Crystal & System & Functional & Remark & Quadrupole coupling C_Q of ⁶⁷Zn [MHz] & Field-gradient asymmetry η \\
\hline
amorphous InGaZnO4 & Zn atom (bonded to 5 O; 2.91 Å from the defect) at interstitial H (charge -1; as a hydroxyl; nearest metals Ga at 2.7 Å, In at 2.8 Å, In at 2.8 Å, Zn at 2.9 Å and In at 2.9 Å) & r2SCAN & such values missed their lab check; a learned potential made the glass; it may ionize in a larger cell; metals trap two of the electrons, and in HSE06 such forms are almost never as stable as charge +1 & -24.1 & 0.78 \\